{"compound": "WP", "space_group": "I41md", "system": "(110) surface, 5.7 Å film", "method": "PBE", "E_surf [J m-2]": 1.95}
{"compound": "MgZnF4", "space_group": "Cmmm", "system": "(100) surface, 10.1 Å film", "method": "SevenNet-0 (machine-learned potential)", "E_surf [J m-2]": 0.47}
{"compound": "rhombohedral ordered Sc0.75Ga0.25N", "space_group": "R-3m", "system": "C incorporated on the N sublattice (next to 3 Ga and 3 Sc), 1 of 16 replaced", "method": "r2SCAN+D3(BJ)-ATM", "calculated maximum gap around the Fermi energy [eV]": 0.710, "calculated E_LUMO − E_HOMO [eV]": 0.000}
{"compound": "hexagonal La5Sb3", "space_group": "P63/mcm", "system": "neutral missing La atom (5-fold site), supercell of 32 atoms", "method": "PBEsol", "remark": "doubtful", "D(E) averaged from about 0.4 eV below to about 0.4 eV above E_F [states/eV per atom]": 1.018}
{"compound": "GaAlN2", "space_group": "P3m1", "system": "neutral N vacancy (next to 1 Al and 3 Ga), 36-atom cell, from the pure elements", "method": "AM05", "remark": "doubtful: it includes the strain energy of another functional's geometry", "E_f [eV]": 4.48}
{"compound": "CaCuP", "space_group": "P63/mmc", "system": "Pb substituting for Cu, 1 in 8", "method": "PBEsol", "D(E) averaged from about 0.4 eV below to about 0.4 eV above E_F [states/eV per atom]": 0.286}
{"compound": "fluorite-type CoSi2", "space_group": "Fm-3m", "system": "(111) surface, 9.2 Å film", "method": "AM05", "D(E) averaged from about 0.2 eV below to about 0.2 eV above E_F [states/eV per atom]": 0.655}
{"compound": "θ-Al2Cu", "space_group": "I4/mcm", "method": "AM05", "D(E) averaged from about 0.2 eV below to about 0.2 eV above E_F [states/eV per atom]": 0.330}